Within DFT (r2SCAN), Na substituting for Zn at an undissociated screw dislocation in zinc selenide (F-43m) (b = 1/2⟨110⟩, line direction ⟨110⟩, lowest-energy core structure found, one defect per 16.0 Å of line) is found to have a shortest interatomic distance from Na in the bulk crystal (charge state -1) of 2.67 Å and a Löwdin partial charge of Na in the bulk for the -1 charge state of 0.62 e.